Simulation summary

Calculations on the neutral Ag vacancy (V_Ag) in AgLa2Si [P2_1/m, No. 11] (32-atom supercell, elemental reference states) with r²SCAN yield a defect formation energy of 0.81 eV.
With r²SCAN, we obtain for a neutral Ag vacancy (next to 8 Ag, 2 Al and 2 Cu) in Ag6Cu5Al [Amm2] (36-atom cell) a density of states within about 0.4 eV of the Fermi energy of 0.301 states/eV per atom.
With HSE, we obtain for a CuNi3(11-20) slab [R-3m, No. 166] (4.9-Å-thick slab) (remark: doubtful: it includes the strain energy of another functional's geometry) a surface energy of 1.84 J m-2.
With HSE, we obtain for an ordered Ga0.4Al0.6Sb(100) slab [I-4m2, No. 119] (8.7-Å-thick slab) a calculated minimum vertical band gap of 1.391 eV.